Simulation summary

tetragonal ScPd2Ag (#123), fixed ScPd2Cu cell
functional: DFT-HSE06
DOS within ~0.2 eV of E_F: 0.149 states/eV per atom

Pt3Au6ZnHg2 (Cmm2)
functional: BEEF-vdW
mean atomic volume: 18.3 Å³/atom

orthorhombic Cd4HgS4Te (#44), (001)-plane biaxial strain: +2%, cell clamped out of plane
functional: Stillinger-Weber (force field)
remark: without LO-TO splitting
maximum zone-center phonon frequency (no LO-TO splitting): 365 cm⁻¹

TaMoCN (Pmn21)
functional: revTPSS
remark: doubtful: it includes the strain energy of another functional's geometry
formation enthalpy: -0.53 eV per atom